Within r2SCAN, intermetallic Sc2NiAg (space group Fm-3m) is found to have a plasma energy of 5.58 eV, a vF,rms of 5.37 ×10⁵ m/s and a ρλ of 8.67 ×10⁻¹⁶ Ω m². Within r2SCAN, Sc2Ni3P4 (scandium nickel phosphide) (space group P-4m2) is found to have a Vzz at the Sc nucleus of -0.50 ×10²¹ V/m², a ηQ(Sc) of 0.88, a magnitude of e²qQ/h at the Sc site of 2.64 MHz and a maximum scandium nuclear quadrupole resonance (NQR) frequency of 0.518 MHz. Zr2Ni2Cu2InAl (space group P-4m2) was studied in r2SCAN, where its electron occupation of the 5s subshell per indium atom equals 1.2, its mean energy of the filled indium 5s states measured from the Fermi level equals -6.65 eV, its electron occupation of the 5p subshell per indium atom equals 2.7, its mean energy of the filled indium 5p states measured from the Fermi level equals -3.05 eV, its electron occupation of the 3p subshell per aluminum atom equals 2.7 and its mean energy of the filled aluminum 3p states measured from the Fermi level equals -3.07 eV. Ca3Al4Si6 (calcium aluminum silicide) (space group P-3m1) was studied in r2SCAN, where its closest Si–Si contact distance equals 2.46 Å, its closest Al–Si contact distance equals 2.48 Å and its closest Ca–Si contact distance equals 3.02 Å. intermetallic Ta2Ni9Sn (space group P4/mmm) was studied in r2SCAN, where its average volume per atom equals 12.2 A^3/atom. intermetallic Hf6AlBi2 (space group P-62m) was studied in r2SCAN, where its Vzz at the Al nucleus equals -2.68 ×10²¹ V/m², its ηQ(Al) equals 0.00, its magnitude of e²qQ/h at the Al site equals 9.51 MHz, its maximum aluminum nuclear quadrupole resonance (NQR) frequency equals 2.85 MHz, its Vzz at the Bi nucleus equals 5.11 ×10²¹ V/m² and its ηQ(Bi) equals 0.00. intermetallic Hf2WIn (space group P4/mmm) was studied in r2SCAN, where its g(EF) equals 0.46 per eV per atom. Within r2SCAN, Y2NiPd3Ge4 (yttrium nickel palladium germanide) (space group P-4m2) is found to have an unscreened plasma energy of the conduction electrons of 5.08 eV, a minimum unscreened plasma energy over polarizations of 4.53 eV, a lowest plasmon energy of 15.30 eV, a localised surface plasmon Q factor (−ε1/ε2) for 633 nm light of 0.56, an opaque-surface solar absorptance α_sol of 39 % and a visible light transmittance of a 10 nm film of 39 %. 14H-SiC was studied in HSE06, where its calculated minimum direct band gap equals 3.90 eV and its calculated band gap including spin-orbit coupling equals 2.69 eV. When SiC (cubic, F-43m) is measured, the smallest direct gap is 6.0 eV (300 K). When SiC (phase not stated) is measured, the band gap is 3.26 eV. PbEu2I6 (lead europium iodide) (space group R-3m) was studied in r²SCAN+rVV10, where its Vzz at the Pb nucleus equals 2.20 ×10²¹ V/m², its ηQ(Pb) equals 0.00, its Vzz at the Eu nucleus equals 0.90 ×10²¹ V/m², its ηQ(Eu) equals 0.00, its magnitude of e²qQ/h at the Eu site equals 19.6 MHz and its maximum europium nuclear quadrupole resonance (NQR) frequency equals 5.88 MHz. BaYPdS3 (barium yttrium palladium sulfide) (space group Cmcm) was studied in r2SCAN, where its spectral width of the hyperbolic regime equals 0.50 eV and its absorptive part ε2 of the interband dielectric function averaged from 800 to 2500 nm equals 4.9. Within r2SCAN, Ba3CaZn8 (space group P3m1) is found to have an unscreened plasma energy of the conduction electrons of 3.16 eV, a minimum unscreened plasma energy over polarizations of 2.71 eV, a lowest plasmon energy of 10.22 eV, a localised surface plasmon Q factor (−ε1/ε2) for 633 nm light of 0.14, an opaque-surface solar absorptance α_sol of 36 % and a visible light transmittance of a 10 nm film of 23 %.